Computed values

When the formation of [Bi(CH<sub>3</sub>N<sub>5</sub>)(OH)<sub>2</sub>(H<sub>2</sub>O)<sub>3</sub>]⁺(aq) from [Bi(CH<sub>3</sub>N<sub>5</sub>)(OH)(H<sub>2</sub>O)<sub>5</sub>]²⁺(aq) with release of H⁺ and H<sub>2</sub>O into solution (ligand, in any protonation state: 5-aminotetrazolate) is calculated with r²SCAN-D4/SMD//B3LYP-D4 with no outer waters and a literature proton hydration energy (remark: the same calculation in ωB97M-V/SMD missed its lab check; the method's mean absolute error on like measurements is 4.0 log units), the acid ionization constant (pK_a) at 25 °C is 1.1. We ran r²SCAN with a full core hole on an O atom (neighbours In at 2.10 Å (which has 5 O), In at 2.11 Å (5 O), In at 2.14 Å (5 O); 1.68 Å from the defect) at an O vacancy (charge +2; the missing O was bonded to 3 In and 1 Zn; nearest metals In at 2.2 Å, In at 2.3 Å, Zn at 2.7 Å, In at 2.7 Å and In at 3.4 Å) in indium zinc oxide (amorphous, 5 In per 1 Zn) (remark: such values missed their lab check; a learned potential made the glass) and found that its defect-induced shift of the same atom's O K-edge onset is 0.17 eV and its O K-edge XANES centroid shift (same atom, with defect minus without) is 0.04 eV. When an O atom (bonded to 2 Ga and 1 Zn; 2.88 Å from the defect) at interstitial H (charge -1; as H on metal; nearest metals Ga at 1.6 Å, Ga at 2.7 Å, Zn at 2.8 Å, Zn at 3.0 Å and Ga at 3.0 Å) in amorphous Ga-Zn oxide (Ga:Zn = 2:1) is calculated with HSE06 on r²SCAN geometries (remark: such values missed their lab check; a learned potential made the glass; usually not the lowest form at this charge; includes a lasting rearrangement of the glass), the ¹⁷O NMR quadrupolar coupling parameter C_Q is -3.56 MHz. When an ordered monolayer of the phosphonic acid C12H24F3O3P (R-PO(OH)2 → RPO3H* + ½ H2, R = 12,12,12-trifluorododecyl) on unmodified rhodium (111) (coverage 3.22 molecules nm⁻², 1 per surface cell) is calculated with rev-vdW-DF2 (remark: this kind of calculation missed its lab check; such tilts were far too large), the angle between the chain axis and the surface normal is 53 degrees. When P on Si's site next to vanadium (V, which isn't a vacancy) on Si's site in 4H-SiC (P63mc) (in its lowest form at each charge) is calculated with DD-r²SCAN (remark: the pair may not be bound; not checked against measurements), the relaxation volume (charge state +2, electron reservoir at the VBM) is -0.4 Å³, the charge-state +2 relaxation volume, Fermi level pinned to the conduction band edge is 0.5 Å³, the linear strain dependence of the formation energy under in-plane biaxial tension on (001), defect charge +2, Fermi level pinned at the valence band edge is -93 meV/%, the strain derivative of the defect formation energy for uniaxial stress along [100] (tensile strain positive), charge state +2, E<sub>F</sub> at the VBM, minimum over defect orientations is -53 meV/% and the formation energy change per unit tensile strain under [100] uniaxial stress, highest value over orientations, q = +2, E<sub>F</sub> at the valence band maximum is -25 meV/%. When the reaction Ir(EtCp)(chd)* → Ir(cyclo[C(CHCH3)CHCHCHCH])(chd)* + H* on Ir(211) precovered with 1.6 (EtCp) per nm² (1.82 nm² cell, chd: 1,3-cyclohexadiene) is calculated with optB88-vdW//rev-vdW-DF2 (remark: the same calculation in rev-vdW-DF2 missed its lab check on clean surfaces' barriers; it binds differently on the clean surface; the clean surface's value is doubtful), the difference in gas-referenced transition-state energy between the covered and clean surfaces (covered − clean) is 2.50 eV. We ran DFT-HSE06 on the C-H pair (C<sub>B</sub>–H<sub>i</sub>) in zinc-blende boron nitride (charge -1, spin 1/2, about Cs symmetry, nucleus: B with 4 N at 1.53 to 1.57 Å, 2.21 Å from the atom with the most spin, mean of 2 alike) (remark: this charge is never the stable one; in a test radical the isotropic part was over 25% off the all-electron value) and found that its principal ¹¹B hyperfine coupling constant of smallest magnitude is 4.48 MHz, its ¹¹B principal hyperfine component A<sub>2</sub> (intermediate in magnitude) is 5.42 MHz, its ¹¹B hyperfine tensor eigenvalue of largest magnitude is 8.87 MHz and its core-polarization correction to the ¹¹B Fermi-contact hyperfine coupling is -0.04 MHz. When the O atom (of those within 4 Å) whose 1s level changes most at an O vacancy (charge +2) in amorphous phase of In-Ga-Zn-O with 2:3:1 cation stoichiometry is calculated with LAK with a full core hole on r²SCAN geometries (remark: such values missed their lab check; a learned potential made the glass; some sites include a lasting rearrangement of the glass), the defect-induced shift of the O K-edge XANES centroid for the same atom (mean of the 7 sites with 1 In + 2 Ga coordination) is -0.08 eV and the per-atom defect-induced shift of the O K-edge centroid, averaged over the 4 O sites coordinated by 1 In, 2 Ga and 1 Zn is -0.25 eV. When the Si-Si pair (SiN–SiN) in beta-silicon nitride (charge -1, spin 1/2, on the N site with 3 Si at a mean 1.73 Å and the N site with 3 Si at a mean 1.73 Å, about C1 symmetry, nucleus: Si with 4 N at 1.72 to 1.80 Å, 2.7 Å from the atom with the most spin) is calculated with r²SCAN on HSE06 geometries (remark: this charge is never the stable one; the isotropic part lacks core polarization), the Fermi-contact hyperfine coupling a for silicon-29 is -5.83 MHz and the b(²⁹Si) (A∥ = a + 2b) is -11.4 MHz. We ran G0W0@ωB97X-D3(BJ)//ωB97X-D3(BJ) on gaseous Ru(acac)2(CO)2 (name: bis(acetylacetonato)dicarbonylruthenium) (remark: not checked against measurements) and found that its binding energy of occupied level 25 counted down from the HOMO, degenerate levels counted once is 16.0 eV, its binding energy of occupied level 26 counted down from the HOMO, degenerate levels counted once is 16.5 eV, its binding energy of occupied level 27 counted down from the HOMO, degenerate levels counted once is 17.3 eV, its binding energy of occupied level 28 counted down from the HOMO, degenerate levels counted once is 17.7 eV, its binding energy of occupied level 29 counted down from the HOMO, degenerate levels counted once is 18.8 eV and its binding energy of occupied level 30 counted down from the HOMO, degenerate levels counted once is 19.2 eV. When an O atom (bonded to 2 Ga and 1 Zn; 3.48 Å from the defect) at an O vacancy holding one H (charge +1; as H on metal; the missing O was bonded to 2 Ga and 2 Zn; nearest metals Zn at 1.7 Å, Ga at 1.9 Å, Ga at 2.3 Å, Zn at 2.4 Å and Ga at 3.4 Å) in amorphous In-Ga-Zn oxide (In:Ga:Zn = 1:3:2) is calculated with HSE06 on r²SCAN geometries (remark: such values missed their lab check; a learned potential made the glass), the ¹⁷O NMR quadrupolar coupling parameter C_Q is 3.41 MHz. When the 10 O atoms (those within 4 Å of the defect) at an O vacancy (charge +2; the missing O was bonded to 1 In and 2 Ga; nearest metals Ga at 1.7 Å, In at 2.3 Å, Ga at 2.9 Å, Ga at 3.0 Å and In at 3.5 Å) in amorphous In-Ga-Zn oxide (In:Ga:Zn = 3:2:1) is calculated with DFT-r2SCAN (remark: not checked against measurements; a learned potential made the glass; without the cell's charged background, about 0.2 eV higher per unit of positive charge), the mean O 1s binding energy shift in the initial-state approximation, relative to the same atoms without the defect is 0.10 eV. We ran CCSD(T)//ωB97X-D3(BJ) on the gas-phase dissociative ionization e⁻ + GeH(OMe)3 → GeH(OMe)2 + OCH3⁺ (rearranged) + 2 e⁻ (remark: not checked against measurements) and found that its thermochemical threshold at 0 K is 11.20 eV. When a C dangling bond (backed by three Si) with added OH near the interface of Al2O3 on 4H-SiC(0001) (1.0 Å into the 4H-SiC from interface 2, the C face, (000-1), of 4H-SiC against Al2O3) is calculated with DFT-r2SCAN (remark: one site in one model; a metastable level in HSE06; a lower structure may be missing; includes a wider rearrangement of the stack; involves a charge that breaks a bond of the interface's own; its depth differs with its charge; the same calculation in HSE06 missed its lab check), the Fermi level above the 4H-SiC VBM at which charge states 0 and -1 have equal formation energy is 1.27 eV. We ran LAK + Landauer transport on Cu on the Ni site at the (111) twin boundary in MnP-type NiSi (solute coverage of 2.63 nm⁻²) (remark: the same calculation in r2SCAN missed its lab check on pure metals' clean boundaries; may not be converged) and found that its solute-induced increase in specific grain boundary resistance is -0.11 fΩ m², its resistance-area product is 1.52 fΩ m², its mean electron reflectivity is 48.0 % and its Landauer–Büttiker conductance per unit area is 0.3157 ×10¹⁵ S/m². We ran LDA on r²SCAN+rVV10 geometries on a short-circuited TiN(111)/Hf<sub>0.5</sub>Zr<sub>0.5</sub>O<sub>2</sub>(001)/TiN(111) capacitor with a polar Pca2_1 film and N-terminated electrodes (8 cation planes thick, ordered alloy, rock-salt TiN strained to fit the film, abrupt single-domain model, polarization counted from cubic fluorite, with 1/2 O added and 1/2 H added for each outermost cation at its top interface, at the top electrode) (remark: the same calculation in r2SCAN+rVV10 missed its lab check; an electrode reconstructed; includes any change in the interface's bonding) and found that its n-type Schottky barrier for P away from the electrode relative to P toward it is 0.83 eV. When an ordered monolayer of the thiol C11H25NS (R-SH → RS* + ½ H2, R = 11-aminoundecyl) on unmodified nickel (111) (coverage 4.81 molecules nm⁻², 1 per surface cell) is calculated with rev-vdW-DF2 (remark: this kind of calculation missed its lab check), the monolayer height, measured from the uncoated surface's highest atom to the molecules' highest atom with H omitted is 14.2 Å. When a top Hf atom (originally bonded to 6 F) carrying 2 py (py = pyridine) on amorphous HfOF<sub>2</sub> (a-HfOF<sub>2</sub>) (surface area of 1.39 nm² per cell) is calculated with r²SCAN+rVV10 (remark: a state may be metastable; one site of one small amorphous model), the Bader charge of the Hf atom is 2.82 e, the total ligand charge from Bader analysis is 0.27 e, the Δz(Hf), outward positive is -0.17 Å, the length of the shortest bond between Hf and a surface atom is 2.07 Å and the residual coordination number of the Hf atom to the surface is 6. When a freestanding (0001)-oriented film of wurtzite ZnO (P63mc, 6 cation layers thick) (3 each of F⁻ and H⁺ adsorbed on the positive and negative surfaces, respectively, per 2×2 cell of 36 Å²) is calculated with r²SCAN+rVV10 (remark: not checked against measurements; unsure, as the film's gap is nearly or fully closed in r2SCAN+rVV10; sensitive to the arrangement of H), the vacuum level of the positively polarized surface relative to the negatively polarized surface is 5.78 eV. We ran r²SCAN+rVV10 on the band of the C-H stretch of CH bonded to two C and Mo (the higher in wavenumber of 2 such; 2 modes per cell) at the reacting site after the step aniline → NHPh* + H* (aniline dissociates at a bond to H) on Mo(110) (clean) (in-plane cell area of 1.1 nm²) (remark: such values missed their lab check in r2SCAN+rVV10; the product may have lower forms) and found that its intensity-weighted harmonic frequency ΣI_iω_i/ΣI_i is 3152 cm-1, its Morse-estimated fundamental ν<sub>01</sub> is 3021 cm-1 and its ω<sub>harm</sub> (D in place of H) is 2327 cm-1. When one impact of a neutral 25 eV Ar atom on hydroxylated monoclinic HfO<sub>2</sub>(-111) with 2.3 terminal OH and 2.3 bridging OH per nm² (incident at 0° to the surface normal, trajectory 0.89 Å and 1.97 Å from two O atoms at 1.8 Å and 1.3 Å below the top respectively, 0 K slab, depth zero at the host's highest atom and increasing inward) is calculated with r²SCAN molecular dynamics (remark: the total energy wasn't well conserved; one trajectory, not a mean), the potential energy gain after 201 fs is 10.14 eV and the potential energy gain after 527.6 fs is 6.47 eV. We ran DFT-PBEsol on the band of the bend of CH bonded to two C and Hf (mixed with the C-C stretch of CH bonded to two C and Hf; the highest in wavenumber of 6 such; 4 modes per cell) at the reacting site after the step O-H* + HfCp2Cl2 → O-Hf(C5H5)2Cl* + HCl on α-cristobalite SiO2(101) with 4.9 single silanols per nm² (1.6 nm² cell) (remark: not checked against measurements; the product may have lower forms) and found that its surface-normal component of the infrared intensity per cell is 3.3 km/mol. We ran RPBE on Nb5B6 (Cmmm) (with the a axis shorter than b) and found that its lattice constant a is 3.173 Å, its cell parameter along the b axis is 22.9452 Å and its unit cell dimension c is 3.3263 Å. When a 6-atom Mn cluster on Cu(100) (unreacted with the surface) is calculated with RPBE (remark: the same calculation in r2SCAN+rVV10 missed its lab check; a larger cell may hold a lower, longer shape), the E<sub>upright</sub>/heaped − E<sub>flat</sub> is 0.57 eV. We ran DFT-r2SCAN on an extra Sb atom in organosilicate glass (SiCOH) with one methyl group to three Si (for q = -1, averaged over cells with only the lowest-energy site of each counted) (remark: this method missed its lab check; the glass is a bond-switching model) and found that its minimum interatomic distance to Sb is 2.22 Å. We ran r²SCAN on r²SCAN+rVV10 geometries on a freestanding ZrO<sub>2</sub> membrane with (001) faces and 6 cation layers, derived from the polar oIII polymorph (Pca2_1) (1×2 slab, polar c axis, OH⁻ and H⁺ adsorbed on the positive and negative faces respectively, 2 of each per 53 Å² cell) (remark: not checked against measurements; rough, as the bare film leaves this phase) and found that its reaction energy ΔE per +/− charge pair deposited on the surfaces of the adsorbate-free slab, with H<sub>2</sub>O as reactant (negative if downhill) is -0.955 eV. When interstitial H at the interface between SiO<sub>2</sub> and Si<sub>0.75</sub>Ge<sub>0.25</sub>(110) strained to the Si lattice (9.4 Å into the Si0.75Ge0.25 from interface 2, bonded to 1 Ge + 1 Si at charge +1, bonded to 1 Si at charge -1, Fermi level at the VBM of Si0.75Ge0.25, against H2 molecules) is calculated with HISS (remark: one site in one model; its depth differs with its charge; not checked against measurements), the formation energy for a defect charge of -1 is 2.49 eV. We ran DFT-r2SCAN on an In atom (bonded to 6 O; 2.79 Å from the defect) at interstitial H (charge +1; as a hydroxyl; nearest metals Zn at 2.4 Å, In at 2.5 Å, Zn at 2.7 Å, In at 2.8 Å and Ga at 2.8 Å) in amorphous phase of In-Ga-Zn-O with 3:1:2 cation stoichiometry (remark: not checked against measurements; a learned potential made the glass; without the cell's charged background, about 0.2 eV higher per unit of positive charge; with the core hole its sign may differ) and found that its In 1s binding energy shift in the initial-state approximation, relative to the In mean in the pristine film is -0.13 eV and its initial-state chemical shift of the In 1s XPS binding energy from the same atom's defect-free value is 0.36 eV. We ran TASK on a single oxygen vacancy with an added NH unit near the amorphous SiO<sub>2</sub>/amorphous InGaZnO<sub>4</sub> heterointerface (1.3 Å into the a-InGaZnO<sub>4</sub> from interface 1) (remark: one site in one model; a metastable level in HSE06; the glass itself may hold the carrier; the passivant doesn't stay bonded at the defect; the defect moves or rebonds away from this site; includes a wider rearrangement of the stack; an unsure charge correction; the same calculation in HSE06 missed its lab check) and found that its Fermi level above the amorphous InGaZnO<sub>4</sub> VBM at which charge states +5 and +4 have equal formation energy is 1.87 eV. When H_ad–Co_W complex, free-standing 2H-phase WSe<sub>2</sub> single layer is calculated with r²SCAN+rVV10 (remark: not checked against measurements), the formation energy when neutral (from hcp Co, H2 gas and bcc W) is 3.03 eV. When an O atom (neighbours Ga at 1.87 Å (which has 5 O), In at 2.07 Å (6 O), In at 2.07 Å (5 O)) in indium gallium oxide (amorphous, 2 In per 1 Ga) (melt-quench model no. 8, without defects, 1 eV smearing, energy calibration from the experimental ZnO peak position) is calculated with r²SCAN with half a core hole (remark: such values missed their lab check; a learned potential made the glass), the onset energy of the oxygen K-edge NEXAFS spectrum at the 0.25 Mb level is 532.05 eV, the spectral centroid E<sub>c</sub> of the oxygen K-edge absorption in the range 528 to 548 eV is 539.08 eV, the energy position of peak 1 of 3 in the O K-edge X-ray absorption near-edge structure is 534.5 eV, the E<sub>peak</sub> (O K-edge XAS, 2nd of 3 peaks) is 540.7 eV and the E<sub>peak</sub> (O K-edge absorption, peak 3 of 3) is 546.8 eV. When the antiparallel MgCl<sub>2</sub> (top)/SnS<sub>2</sub> (bottom) bilayer during a lateral shift from AbC AcB to AbC BaC stacking (stacking listed bottom to top, anions in uppercase, layers strained to a common in-plane lattice constant) is calculated with rev-vdW-DF2 (remark: not checked against measurements; this method probably binds layers somewhat too strongly), the E<sub>b</sub> (AbC AcB stacking) is 13.51 meV/Å^2, the sliding energy barrier per unit cell out of AbC AcB stacking is 11.37 meV per unit cell, the sliding barrier normalized by interface area, out of AbC AcB stacking is 0.979 meV/Å^2 and the sliding energy barrier per unit cell out of AbC BaC stacking is 11.09 meV per unit cell.